Q: What does r2SCAN+U give for Ni2Co3O8 (P-1)?
A: The maximum integrated spin magnetization within an atomic sphere is 1.50 μ_B.

Task: estimate the DFT-r2SCAN result for Y5SnSi2 (I4/mcm).
Answer: maximum integrated spin magnetization within an atomic sphere 0.17 μ_B

Q: What does r2SCAN+U give for V2O3F3 (P1)?
A: The maximum integrated spin magnetization within an atomic sphere is 0.75 μ_B.

Task: estimate the DFT-r2SCAN result for CeNi₂Sb₂ (#129).
Answer: maximum integrated spin magnetization within an atomic sphere 0.99 μ_B

Q: What does DFT-r2SCAN give for CaFeAl11 (C2/m)?
A: The maximum integrated spin magnetization within an atomic sphere is 1.84 μ_B.

Task: estimate the DFT-r2SCAN result for MoPd₆In (#123).
Answer: maximum integrated spin magnetization within an atomic sphere 0.96 μ_B

Task: estimate the r2SCAN+U+rVV10 result for Fe₄(C₂O₄)(PO₄)₂·2H₂O (#14).
Answer: maximum integrated spin magnetization within an atomic sphere 3.41 μ_B and energy of the lowest competing magnetic order relative to the lowest altermagnetic order -1.4 meV per magnetic atom

Task: estimate the DFT-r2SCAN result for Gd₃Ru₂Ge₃ (#63).
Answer: maximum integrated spin magnetization within an atomic sphere 7.12 μ_B

Q: What does DFT-r2SCAN give for V₄CrPt₅ (#123)?
A: The maximum integrated spin magnetization within an atomic sphere is 3.14 μ_B.

Task: estimate the DFT-r2SCAN result for CaAg3F6 (Cmmm).
Answer: maximum integrated spin magnetization within an atomic sphere 0.45 μ_B

Task: estimate the DFT-r2SCAN result for Nb₂V₃Mn (#166).
Answer: maximum integrated spin magnetization within an atomic sphere 0.83 μ_B

Task: estimate the r2SCAN+U+rVV10 result for CrGe₂F₆ (#15).
Answer: maximum integrated spin magnetization within an atomic sphere 3.13 μ_B